Calculated properties

At the ωB97X-D3(BJ) level, gaseous SiCl2I2⁺ (doublet, cation of: dichlorodiiodosilane) shows an energy of zero-point vibrations of 0.162 eV, a min. harmonic vib. freq. of 86 1/cm and an ω_max (harmonic) of 702 1/cm. According to ωB97X-D3(BJ), gaseous MoO2H2⁺ (doublet, rearranged, cation of: dihydridodioxomolybdenum) has an energy of zero-point vibrations of 0.634 eV, a min. harmonic vib. freq. of 235 1/cm and an ω_max (harmonic) of 3806 1/cm. At the ωB97X-D3(BJ) level, gaseous Si(OMe)3(StBu)⁺ (doublet, cation of: (tert-butanethiolato)trimethoxysilane) shows an energy of zero-point vibrations of 6.923 eV. At the ωB97X-D3(BJ) level, gaseous Cu(O2CH) (name: (formato)copper) shows an energy of zero-point vibrations of 0.629 eV, a min. harmonic vib. freq. of 177 1/cm and an ω_max (harmonic) of 3053 1/cm. At the ωB97X-D3(BJ) level, gaseous Zr(NH2)2(NMe2) (name: diamido(dimethylamido)zirconium) shows an energy of zero-point vibrations of 3.534 eV. According to ωB97X-D3(BJ), gaseous P(OEt)2⁺ (singlet, cation of: diethoxophosphorus) has an energy of zero-point vibrations of 3.920 eV. According to ωB97X-D3(BJ), gaseous Ti(NHMe)4 (name: tetrakis(methylamido)titanium) has an energy of zero-point vibrations of 5.861 eV. According to ωB97X-D3(BJ), gaseous C5Me5⁺ (triplet, cation of: pentamethylcyclopentadienyl radical) has an energy of zero-point vibrations of 5.979 eV. According to ωB97X-D3(BJ), gaseous LuBr3⁻ (doublet, anion of: lutetium tribromide) has an energy of zero-point vibrations of 0.047 eV. According to ωB97X-D3(BJ), gaseous Te(tBu)F⁻ (doublet, anion of: (tert-butyl)fluorotellurium) has an energy of zero-point vibrations of 3.334 eV. According to ωB97X-D3(BJ), gaseous Ni(PF3)3⁻ (doublet, anion of: tris(trifluorophosphine)nickel) has an energy of zero-point vibrations of 0.831 eV. At the ωB97X-D3(BJ) level, gaseous CuHCl⁺ (singlet, rearranged, cation of: chlorohydridocopper) shows an energy of zero-point vibrations of 0.231 eV. At the ωB97X-D3(BJ) level, gaseous V(SH)⁻ (quartet, anion of: (sulfanyl)vanadium) shows an energy of zero-point vibrations of 0.214 eV. According to ωB97X-D3(BJ), gaseous AlMe2(dmae)⁺ (doublet, cation of: (2-dimethylaminoethoxo)dimethylaluminium) has an energy of zero-point vibrations of 5.923 eV. According to ωB97X-D3(BJ), gaseous mmp⁻ (singlet, anion of: 1-methoxy-2-methyl-2-propoxyl radical) has an energy of zero-point vibrations of 4.221 eV. At the ωB97X-D3(BJ) level, gaseous Zr(O)H (name: hydridooxozirconium) shows an energy of zero-point vibrations of 0.197 eV. According to ωB97X-D3(BJ), gaseous MoOCl(NH2)⁻ (doublet, anion of: amidochlorooxomolybdenum) has an energy of zero-point vibrations of 0.755 eV, a min. harmonic vib. freq. of 128 1/cm and an ω_max (harmonic) of 3647 1/cm. At the ωB97X-D3(BJ) level, gaseous SiOCl(OH)⁻ (doublet, anion of: chloro(hydroxo)oxosilicon) shows an energy of zero-point vibrations of 0.505 eV, a min. harmonic vib. freq. of 188 1/cm and an ω_max (harmonic) of 3858 1/cm. At the ωB97X-D3(BJ) level, gaseous SiF3(NEt2)⁻ (doublet, anion of: (diethylamino)trifluorosilane) (remark: the ion is at best metastable) shows an energy of zero-point vibrations of 4.017 eV. At the ωB97X-D3(BJ) level, gaseous Sc(OMe)⁻ (doublet, anion of: methoxoscandium) shows an energy of zero-point vibrations of 1.094 eV, a min. harmonic vib. freq. of 88 1/cm and an ω_max (harmonic) of 2985 1/cm. At the ωB97X-D3(BJ) level, gaseous SiCl3(dmp) (name: trichloro(3-dimethylaminopropyl)silane) shows an energy of zero-point vibrations of 4.793 eV. At the ωB97X-D3(BJ) level, gaseous Ta(NtBu)(NH2)2⁺ (singlet, cation of: diamido(tert-butylimido)tantalum) shows an energy of zero-point vibrations of 4.876 eV. According to ωB97X-D3(BJ), gaseous MoO2F2⁺ (doublet, cation of: difluorodioxomolybdenum) has an energy of zero-point vibrations of 0.278 eV, a min. harmonic vib. freq. of 194 1/cm and an ω_max (harmonic) of 1063 1/cm. According to ωB97X-D3(BJ), gaseous InMe(SiMe3)⁻ (singlet, anion of: methyl(trimethylsilyl)indium) has an energy of zero-point vibrations of 3.924 eV. According to ωB97X-D3(BJ), gaseous Ru(allyl)I(CO)2 (name: (allyl)dicarbonyliodoruthenium) has an energy of zero-point vibrations of 2.444 eV. According to ωB97X-D3(BJ), gaseous SiH3F⁺ (doublet, in loosely held pieces, cation of: fluorosilane) has an energy of zero-point vibrations of 0.653 eV, a min. harmonic vib. freq. of 272 1/cm and an ω_max (harmonic) of 3961 1/cm. According to ωB97X-D3(BJ), gaseous Si(nBu)F2⁺ (singlet, cation of: butyldifluorosilicon) has an energy of zero-point vibrations of 3.530 eV. According to ωB97X-D3(BJ), gaseous Mo(OMe)4 (name: tetramethoxomolybdenum) (remark: a ground state's spin is unsure) has an energy of zero-point vibrations of 4.585 eV. At the ωB97X-D3(BJ) level, gaseous ZnMe(SiMe3) (name: methyl(trimethylsilyl)zinc) shows an energy of zero-point vibrations of 4.005 eV. According to ωB97X-D3(BJ), gaseous WO(NMe2)2 (name: bis(dimethylamido)oxotungsten) has an energy of zero-point vibrations of 4.593 eV. According to ωB97X-D3(BJ), gaseous Si(CH2tBu)F3⁺ (doublet, in loosely held pieces, cation of: trifluoro(neopentyl)silane) has an energy of zero-point vibrations of 4.127 eV. According to ωB97X-D3(BJ), gaseous TiCpMe (name: (cyclopentadienyl)(methyl)titanium) has an energy of zero-point vibrations of 3.198 eV.